First-principles data

α-cristobalite SiO2(101) with 4.9 single silanols per nm², band of the Si-O stretch of OH bonded to Hf and Si (one mode per cell) at the reacting site after the step O-HfCl3* + H2O2 → O-HfCl2(OOH)* + HCl (earlier: HfCl4 binds at O-H and loses Cl as HCl), 1.6 nm² cell | HSE06-D3(BJ) (remark: not checked against measurements; the product may have lower forms; less sure, as it couples to atoms that were held) | infrared band strength per cell for out-of-plane polarisation 35 km/mol
(0001) surface of β-Si3N4 bearing 6.0 NH2 and 6.0 NH per square nanometer, band of the C-C stretch of CH bonded to two C (mixed with the Si-C stretch of C bonded to two C and Si; bend of CH bonded to two C; the 3rd highest in wavenumber of 3 such; one mode per cell) at the reacting site after the step N-H* + SiPh(OMe)3 → N-SiPh(OMe)2* + MeOH, 1.5 nm² cell | r²SCAN+rVV10 (remark: not checked against measurements; the product may have lower forms) | infrared band strength per cell for out-of-plane polarisation 4.6 km/mol
Si0.75Ge0.25(001)-2×1 (clean), band of the Si-H stretch of SiH bonded to three Si (one mode per cell) at the reacting site after the step PH3(g) → PH2* + H* (at the two atoms of one dimer (bare Si and bare Si)), 2.4 nm² cell | rev-vdW-DF2 (remark: not checked against measurements; the product may have lower forms) | infrared band strength per cell for out-of-plane polarisation 12 km/mol
Si(100)-(2×1):H with one H bonded to each Si of every dimer, band of the rock of CH3 bonded to Al (the lower in wavenumber of 2 such; 2 modes per cell) at the reacting site after the step Si-H* + AlMe3 → Si-AlMe2* + CH4, 1.2 nm² cell | GGA-PBEsol (remark: not checked against measurements; the product may have lower forms) | infrared band strength per cell for out-of-plane polarisation 0.5 km/mol
amorphous InGaZnO4 slab bearing 6.9 OH per square nanometer of surface, band of the bend of OH bonded to Ga and W (the highest in wavenumber of 3 such; 2 modes per cell) at the reacting site after the step O-WF5* + H2O → O-WF4(OH)* + HF (earlier: WF6 binds at O-H and loses F as HF), 1.2 nm² cell | GGA-PBEsol (remark: not checked against measurements; one small patch, and a learned potential made the glass; the product may have lower forms; rough, from few k-points) | total in-plane IR intensity per cell (both components added) 420 km/mol
Ru(0001), with a quarter layer of O in hcp hollows (2×2), band of the Pt-C stretch of CH bonded to two C and Pt (mixed with the skeletal bend at CH bonded to two C and Pt; one mode per cell) at the reacting site after the step Pt(MeCp)Me3 → C9H15Pt* + H* (Pt(MeCp)Me3 dissociates at a C-H bond of the ring's methyl), 1.0 nm² cell | r²SCAN+rVV10 (remark: not checked against measurements; the product may have lower forms) | infrared band strength per cell for out-of-plane polarisation 0.1 km/mol
bare molybdenum (110) substrate, band of the up-and-down vibration of H bonded to three Mo (mixed with the in-plane vibration of H bonded to three Mo; one mode per cell) at the reacting site after the step Me* → CH2* + H* (earlier: Me is adsorbed alone), 1.1 nm² cell | rev-vdW-DF2 (remark: not checked against measurements; the product may have lower forms) | infrared band strength per cell for out-of-plane polarisation 0.9 km/mol
Ge(100)-(2×1):H with one H bonded to each Ge of every dimer, band of the skeletal bend at N bonded to two C and Hf (mixed with the torsion of CH3 bonded to C; skeletal bend at Hf bonded to Ge and three N; the lower in wavenumber of 2 such; one mode per cell) at the reacting site after the step Ge-H* + Hf(NEtMe)4 → Ge-Hf(NEtMe)3* + HNEtMe, 1.3 nm² cell | r²SCAN+rVV10 (remark: not checked against measurements; the product may have lower forms) | infrared band strength per cell for out-of-plane polarisation 1.0 km/mol
bare rhodium (111) substrate, band of the symmetric In-C stretch of CH3 bonded to In (one mode per cell) at the reacting site after the step InMe3 → InMe2* + Me*, 1.0 nm² cell | rev-vdW-DF2 (remark: not checked against measurements; the product may have lower forms) | infrared band strength per cell for out-of-plane polarisation 2.8 km/mol
amorphous HfO2 slab bearing 6.7 OH per square nanometer of surface, band of the bend of OH bonded to two Hf (mixed with the antisymmetric Hf-O stretch of OH bonded to two Hf; the 3rd highest in wavenumber of 4 such; one mode per cell) at the reacting site after the step O-H* + HfCl4 → O-HfCl3* + HCl, 1.2 nm² cell | GGA-PBEsol (remark: not checked against measurements; one small patch, and a learned potential made the glass; the product may have lower forms) | infrared band strength per cell for out-of-plane polarisation 9.6 km/mol
hydroxylated monoclinic ZrO2(001), with 7.5 bridging OH per nm², band of the O-H stretch of hydrogen-bonded OH bonded to two Zr (3 modes per cell) at the reacting site before the step O-H* + MoO2Cl2 → O-MoO2Cl* + HCl, 1.1 nm² cell | GGA-PBEsol (remark: not checked against measurements) | infrared band strength per cell for out-of-plane polarisation 7.9 km/mol
Si0.5Ge0.5(100), with OH on each dimer's Si and H on its Ge, on alternate sides of the row, band of the Si-O stretch of OH bonded to Si (mixed with the bend of OH bonded to Si; motion of the slab's own bonds; 2 modes per cell) at the reacting site after the step O-H* + SiMe3(NMe2) → O-SiMe3* + HNMe2, 1.2 nm² cell | GGA-PBEsol (remark: not checked against measurements; one random arrangement of the alloy; the product may have lower forms; rough, from few k-points) | total in-plane IR intensity per cell (both components added) 200 km/mol